DFT results

With DFT (r2SCAN), we obtain for NaSiBO4 (#173) an ε_inf of 2.53, an ε_ion of 3.90, a n of 1.59, an optical anisotropy Δn of 0.006, a sub-gap reflectivity R of 0.052 and an electronic polarizability volume of 5.78 Å³ per formula unit. As measured, NaSiBO4 (isometric) has a refractive index of 1.572 (at 589 nm).

Calculations on Cr4AlAuS8 (#216) with hybrid DFT (HSE06) yield an ε_inf of 8.36, a n of 2.89, an optical anisotropy Δn of 0.000, a sub-gap reflectivity R of 0.236 and an electronic polarizability volume of 43.2 Å³ per formula unit.

Calculations on BaLaCrTiO6 (F-43m) with r²SCAN+U and HSE06 (remark: has imaginary modes) yield an ε_inf of 5.24, a n of 2.29, an optical anisotropy Δn of 0.000, a sub-gap reflectivity R of 0.153, an electronic polarizability volume of 17.1 Å³ per formula unit and a wavenumber of the highest-lying longitudinal polar phonon of 731 1/cm.

Calculations on VGaO4 (#12) with hybrid DFT (HSE06) yield an ε_inf of 4.61, a n of 2.15, an optical anisotropy Δn of 0.272, a sub-gap reflectivity R of 0.133 and an electronic polarizability volume of 8.85 Å³ per formula unit.

With hybrid DFT (HSE06), we obtain for Ga4BaO7 (#15) an ε_inf of 3.00, a n of 1.73, an optical anisotropy Δn of 0.039, a sub-gap reflectivity R of 0.072 and an electronic polarizability volume of 17.2 Å³ per formula unit.

With hybrid DFT (HSE06), we obtain for C8H8Cl2CoN2S2 (C2/c) an ε_inf of 3.51, a n of 1.87, an optical anisotropy Δn of 0.518, a sub-gap reflectivity R of 0.092 and an electronic polarizability volume of 30.7 Å³ per formula unit.

With r²SCAN and r²SCAN+rVV10, we obtain for Cs3As2Cl9 (#164) an ε_inf of 3.70, an ε_ion of 9.11, a n of 1.92, an optical anisotropy Δn of 0.019, a sub-gap reflectivity R of 0.100 and an electronic polarizability volume of 46.6 Å³ per formula unit.

Calculations on Zn4B6O12Te (#217) with hybrid DFT (HSE06) yield an ε_inf of 3.39, a n of 1.84, an optical anisotropy Δn of 0.000, a sub-gap reflectivity R of 0.088 and an electronic polarizability volume of 24.6 Å³ per formula unit.

With r²SCAN and r²SCAN+rVV10, we obtain for Sr2CdAs2 (Cmc21) an ε_inf of 8.82, an ε_ion of 6.59, a n of 2.97, an optical anisotropy Δn of 0.044, a sub-gap reflectivity R of 0.246 and an electronic polarizability volume of 24.6 Å³ per formula unit.

Calculations on KGeON (#29) with DFT (r2SCAN) yield an ε_inf of 3.36, an ε_ion of 4.44, a n of 1.83, an optical anisotropy Δn of 0.127, a sub-gap reflectivity R of 0.086 and an electronic polarizability volume of 6.37 Å³ per formula unit.

Calculations on Al2SiSe (#122) with hybrid DFT (HSE06) yield an ε_inf of 8.71, a n of 2.95, an optical anisotropy Δn of 0.046, a sub-gap reflectivity R of 0.244 and an electronic polarizability volume of 16.1 Å³ per formula unit.

With DFT (r2SCAN), we obtain for orthorhombic FeTe2 an ε_inf of 20.0, an ε_ion of 6.91, a n of 4.47, an optical anisotropy Δn of 0.597, a sub-gap reflectivity R of 0.403 and an electronic polarizability volume of 13.1 Å³ per formula unit.